Calculated properties

According to DFT (PBEsol), ordered SrCaSi<sub>0.5</sub>Ge<sub>0.5</sub> [Pmn2<sub>1</sub>] has a lattice parameter a of 4.901 angstrom, a b-axis length of 8.005 angstrom and a c-axis lattice parameter of 9.046 angstrom.

At the DFT-LDA level, a sheet of Ge2Sc2S5 [P-3m1] (1 layer) shows a computed direct gap E<sub>g</sub>,dir of 0.963 eV.

According to DFT (PBE), SnGeW2O10 [Pm] has an average electron effective mass of 0.74 mₑ.

At the hybrid DFT (HSE06) level, ordered InSe<sub>0.5</sub>Te<sub>0.5</sub> [Cm] shows a computed energy band gap of 0.63 eV.

According to MS2, Fe2CoNi [Pmma] has a net magnetization of 1.91 μB per atom.

At the DFT (PBE) level, CuAg<sub>3</sub>O<sub>2</sub> [R-3m] shows a volumetric mass density of 6.740 g/cc, a mean nearest-neighbour (NN) spacing of 1.965 angstrom, a lattice parameter a of 6.997 angstrom, a c-axis lattice parameter of 7.306 angstrom, an average distance between Cu and its 2 nearest neighbours of 1.819 angstrom and an average distance between Ag and its 2 nearest neighbours of 2.112 angstrom.

At the DFT (PBEsol) level, Fe3PtNi2 [C2/m] shows a lattice parameter a of 8.103 angstrom, a b-axis length of 3.579 angstrom, a c-axis lattice parameter of 5.113 angstrom, a volumetric mass density of 11.37 g/cc, a mean nearest-neighbour (NN) spacing of 2.490 angstrom and a conventional unit cell angle β of 109.0 °.

According to DFT-LDA, the ordered MgCl<sub>1.5</sub>Br<sub>0.5</sub>(11-20) surface [P-6m2] (slab thickness = 6.5 Å) has an ionization potential of 6.71 eV.

At the DFT (PBE) level, the (0001) surface of hcp Gd [P63/mmc] (5.8 Å film) shows a largest local spin magnetic moment μ<sub>spin</sub> of 6.963 μ_B.

At the DFT (PBE) level, the PtTe(10-11) surface [R-3m] (slab thickness = 6.8 Å) shows an electron work function of 4.23 eV.

At the rev-vdW-DF2 level, the Hf<sub>2</sub>TiC<sub>3</sub>(110) surface [I4/mmm] (slab thickness = 9.1 Å) (remark: doubtful: it includes the strain energy of another functional's geometry) shows a surface energy of 2.00 J/m2.

According to DFT-LDA, ordered PdAs<sub>0.5</sub>P<sub>1.5</sub> [P1] has a hole effective mass (harmonic mean over directions) of 0.531 mₑ, a Hill-averaged shear modulus G<sub>H</sub> of 59.94 GPa, a Hill-averaged Young's modulus of 154.3 GPa, a maximum zone-centre phonon frequency ω<sub>max</sub> of the modelled cell of 442.7 1/cm, an energy of mixing ΔE<sub>mix</sub> (reference states: PdAs<sub>2</sub> and PdP<sub>2</sub>, both in space group C2/c) of 16.43 meV per atom and a Poisson's ratio (Voigt–Reuss–Hill average) of 0.287.